| formula | case | functional | shortest O-H···O hydrogen bond length, from surface H to acceptor O [Å] | largest change in O-O bond length on adsorption [Å] |
|---|---|---|---|---|
| O3 adsorbed on chlorinated α-Al2O3(0001), with 5.1 terminal Cl and 5.1 bridging OH per nm² | coverage 0.73 per nm², intact | r2SCAN+rVV10 | 1.76 | 0.026 |